[r2SCAN+rVV10] (11-20) 180° domain wall in wurtzite AlP, {11-20} inversion domain boundary, biaxially strained by -3% in the plane normal to [0001] (remark: this method missed its lab check): interfacial expansion normal to the DW = 7 pm
[r2SCAN+rVV10] (21-30) 180° domain wall in wurtzite CdS, IDB*, kink density 1 per 2.5 cells, wall displacement via kink migration (remark: this method missed its lab check): interfacial expansion normal to the DW = 12 pm
[r2SCAN+rVV10] (21-30) 180° domain wall in wurtzite AlN, IDB*, kink density 1 per 2.5 cells, wall displacement via kink migration, ε_xx = ε_yy = -2% with z along the polar axis (remark: this method missed its lab check): interfacial expansion normal to the DW = 3 pm
[r2SCAN+rVV10] (10-10) 180° domain wall in wurtzite BeO, IDB* zigzag inversion domain boundary, +2% biaxial strain perpendicular to the c axis (remark: this method missed its lab check): interfacial expansion normal to the DW = 3 pm